Q: What does DFT-r2SCAN give for the (0001) face of N10Si2Ta2Ti5 (R-3m)?
A: The vacuum work function is 4.73 eV.

Q: What does DFT-r2SCAN give for the (10-10) surface of GeSi3 (P-3m1)?
A: The vacuum work function is 4.74 eV.

Task: estimate the r2SCAN+rVV10 result for the (100) surface of Na (Fm-3m).
Answer: vacuum work function 2.82 eV
As measured, Na (Im-3m) has a work function of 2.75 eV (very pure sample).

Task: estimate the DFT-r2SCAN result for the (331) surface of MgPd2Ga (Fm-3m).
Answer: vacuum work function 4.15 eV

Q: What does DFT-r2SCAN give for the (-111) surface of CoNi7Si8 (P-1) (no spin)?
A: The vacuum work function is 4.67 eV.

Task: estimate the r2SCAN+rVV10 result for the (100) face of rock-salt CTh (Fm-3m).
Answer: vacuum work function 2.93 eV

Q: What does DFT-r2SCAN give for the (10-1) face of CaGa4 (C2/m)?
A: The vacuum work function is 3.95 eV.

Q: What does DFT-r2SCAN give for the (331) surface of RhPdIn2 (Fm-3m)?
A: The vacuum work function is 4.53 eV.